DFT results

According to r2SCAN+rVV10, a freestanding (100)-oriented antipolar Pbca Hf0.5Zr0.5O2 thin film with a thickness of 7 cation layers (Miller indices referred to a 10.0 × 5.2 × 5.1 Å cell, alternating Hf and Zr planes, clean surface) (remark: not checked against measurements) has an average bond length d_avg in cation layer 7 counted from the side where the vacuum level is higher of 2.080 Å.
At the r2SCAN+rVV10 level, a free-standing (011) film of 7 cation layers cut from monoclinic (P21/c) ZrO2 (bare) (remark: not checked against measurements) shows an average bond length d_avg in cation layer 7 counted from the side where the vacuum level is higher of 2.078 Å.
According to r2SCAN+rVV10, an unsupported (100) nanosheet comprising 12 cationic layers of t-HfO2 (P42/nmc) (indices defined for lattice constants 3.6, 3.6, 5.2 Å, nothing adsorbed) (remark: not checked against measurements; it may have no barrier to the lower form; only metastable) has an average bond length d_avg in cation layer 7 counted from the side where the vacuum level is higher of 2.143 Å, an average bond length d_avg in cation layer 8 counted from the side where the vacuum level is higher of 2.118 Å, an average bond length d_avg in cation layer 9 counted from the side where the vacuum level is higher of 2.132 Å, an average bond length d_avg in cation layer 10 counted from the side where the vacuum level is higher of 2.103 Å, an average bond length d_avg in cation layer 11 counted from the side where the vacuum level is higher of 2.129 Å and an average bond length d_avg in cation layer 12 counted from the side where the vacuum level is higher of 2.102 Å.